Calculations on the conversion of [Hg(C₂H₇NO)(H₂O)₃]²⁺ to [Hg(C₂H₇NO)₂]²⁺ in water with uptake of one C₂H₇NO and loss of 3 H₂O (ligand, in any protonation state: ethanolamine) with r2SCAN-D4/SMD//B3LYP-D4 with no outer waters (remark: the same calculation in ωB97M-V/SMD missed its lab check; the method's mean absolute error on like measurements is 10.1 log units) yield a log10 of the binding constant at 25 °C of 15.5.

Calculations on the aqueous equilibrium [Ba(H2O)9]²⁺ + Cl⁻ ⇌ [BaCl(H2O)7]⁺ + 2 H2O with ωB97M-V/SMD//B3LYP-D4 with 12 explicit outer waters (remark: this method missed its lab check; the method's mean absolute error on like measurements is 2.5 log units; a structure keeps a stray imaginary mode) yield a log10 of the binding constant at 25 °C of -2.2 and a standard Gibbs energy of reaction at 25 °C of 12.4 kJ/mol.

With ωB97M-V/C-PCM//B3LYP-D4 with no outer waters, we obtain for the C₂O₄²⁻ binding step [Ce(C₂O₄)₂(H₂O)₄]⁻ + C₂O₄²⁻ ⇌ [Ce(C₂O₄)₃(H₂O)₂]³⁻ + 2 H₂O in water (ligand, in any protonation state: oxalate) (remark: the same calculation in ωB97M-V/SMD missed its lab check) a log10 of the binding constant at 25 °C of 13.1.

Calculations on the C₃H₂O₄²⁻ binding step [Ce(C₃H₂O₄)₂(H₂O)₄]⁻ + C₃H₂O₄²⁻ ⇌ [Ce(C₃H₂O₄)₃(H₂O)₂]³⁻ + 2 H₂O in water (ligand, in any protonation state: malonate) with ωB97M-V/SMD//B3LYP-D4 with 12 explicit outer waters (remark: this method missed its lab check; the method's mean absolute error on like measurements is 2.5 log units) yield a log10 of the binding constant at 25 °C of -1.7 and a standard Gibbs energy of reaction at 25 °C of 9.5 kJ/mol.

With r2SCAN-D4/SMD//B3LYP-D4 with no outer waters, we obtain for the aqueous-phase ligand exchange [Ge(H₂O)₄]²⁺ + C₆H₅O₇³⁻ → [Ge(C₆H₅O₇)]⁻ + 4 H₂O (ligand, in any protonation state: citrate) (remark: the same calculation in ωB97M-V/SMD missed its lab check; the method's mean absolute error on like measurements is 10.1 log units) a log10 of the binding constant at 25 °C of 43.6.

With ωB97M-V/SMD//B3LYP-D4 with no outer waters, we obtain for the formation of [Mn(NO₃)₂(H₂O)₄] from [Mn(NO₃)(H₂O)₅]⁺ and NO₃⁻ in aqueous solution with loss of H₂O (ligand, in any protonation state: nitrate) (remark: this method missed its lab check; the method's mean absolute error on like measurements is 9.3 log units) a log10 of the binding constant at 25 °C of 1.4 and a standard Gibbs energy of reaction at 25 °C of -7.9 kJ/mol.

With ωB97M-V/SMD//B3LYP-D4 with no outer waters, we obtain for the aqueous equilibrium [Ba(H2O)9]²⁺ + C2H3O2⁻ ⇌ [Ba(C2H3O2)(H2O)8]⁺ + H2O (ligand, in any protonation state: acetate) (remark: this method missed its lab check; the method's mean absolute error on like measurements is 9.3 log units) a log10 of the binding constant at 25 °C of 2.9 and a standard Gibbs energy of reaction at 25 °C of -16.7 kJ/mol.

With ωB97M-V/SMD//B3LYP-D4 with 12 explicit outer waters plus a DLPNO-CCSD(T) correction found without them, we obtain for the aqueous equilibrium [Pt(SO4)(H2O)3] + SO4²⁻ ⇌ [Pt(SO4)2(H2O)2]²⁻ + H2O (ligand, in any protonation state: sulfate) (remark: the same calculation in ωB97M-V/SMD missed its lab check; the method's mean absolute error on like measurements is 2.3 log units) a log10 of the binding constant at 25 °C of 2.6.

With DLPNO-CCSD(T)/CBS//B3LYP-D4 plus ωB97M-V/SMD solvation with no outer waters, we obtain for the reaction [Au(C₃H₄N₂)(H₂O)]⁺ + C₃H₄N₂ ⇌ [Au(C₃H₄N₂)₂]⁺ + H₂O in aqueous solution (ligand, in any protonation state: pyrazole) (remark: the same calculation in ωB97M-V/SMD missed its lab check; the method's mean absolute error on like measurements is 9.5 log units) a log10 of the binding constant at 25 °C of 9.9.

Calculations on the aqueous equilibrium [Ge(H2O)4]²⁺ + F⁻ ⇌ [GeF(H2O)2]⁺ + 2 H2O with r2SCAN-D4/SMD//B3LYP-D4 with no outer waters (remark: the same calculation in ωB97M-V/SMD missed its lab check; the method's mean absolute error on like measurements is 10.1 log units) yield a log10 of the binding constant at 25 °C of 28.9.

With DLPNO-CCSD(T)/CBS//B3LYP-D4 plus ωB97M-V/SMD solvation with no outer waters, we obtain for the reaction [Bi(C₂O₄)(H₂O)₆]⁺ + C₂O₄²⁻ ⇌ [Bi(C₂O₄)₂(H₂O)₃]⁻ + 3 H₂O in aqueous solution (ligand, in any protonation state: oxalate) (remark: the same calculation in ωB97M-V/SMD missed its lab check; the method's mean absolute error on like measurements is 9.5 log units) a log10 of the binding constant at 25 °C of 18.0.

Calculations on the aqueous equilibrium [Ga(NO3)2(H2O)4]⁺ + NO3⁻ ⇌ [Ga(NO3)3(H2O)3] + H2O (ligand, in any protonation state: nitrate) with r2SCAN-D4/SMD//B3LYP-D4 with 12 explicit outer waters (remark: the same calculation in ωB97M-V/SMD missed its lab check; the method's mean absolute error on like measurements is 2.9 log units) yield a log10 of the binding constant at 25 °C of -5.8.

With PBE0-D3(BJ)/SMD//B3LYP-D4 with no outer waters, we obtain for the aqueous complexation of [Ce(H₂O)₈]³⁺ with the dianion C₂H₆O₇P₂²⁻ yielding [Ce(C₂H₆O₇P₂)(H₂O)₆]⁺ plus 2 H₂O (ligand, in any protonation state: 1-hydroxyethane-1,1-diphosphonate) (remark: the same calculation in ωB97M-V/SMD missed its lab check; the method's mean absolute error on like measurements is 10.0 log units) a log10 of the binding constant at 25 °C of 15.4.

Calculations on the aqueous equilibrium [Fe(C6H4O2)(H2O)4] + C6H4O2²⁻ ⇌ [Fe(C6H4O2)2]²⁻ + 4 H2O (ligand, in any protonation state: catecholate) with ωB97M-V/C-PCM//B3LYP-D4 with no outer waters (remark: the same calculation in ωB97M-V/SMD missed its lab check) yield a log10 of the binding constant at 25 °C of 27.6.

With ωB97M-V/SMD//B3LYP-D4 with 12 explicit outer waters, we obtain for the aqueous equilibrium [Ce(H2O)8]³⁺ + P2O7⁴⁻ ⇌ [Ce(P2O7)(H2O)6]⁻ + 2 H2O (ligand, in any protonation state: pyrophosphate) (remark: this method missed its lab check; the method's mean absolute error on like measurements is 2.5 log units) a log10 of the binding constant at 25 °C of 14.8 and a standard Gibbs energy of reaction at 25 °C of -84.4 kJ/mol.

With PBE0-D3(BJ)/SMD//B3LYP-D4 with no outer waters, we obtain for the aqueous equilibrium [Rh(NH3)5(H2O)]³⁺ + NH3 ⇌ [Rh(NH3)6]³⁺ + H2O (remark: the same calculation in ωB97M-V/SMD missed its lab check; the method's mean absolute error on like measurements is 10.0 log units) a log10 of the binding constant at 25 °C of 10.5.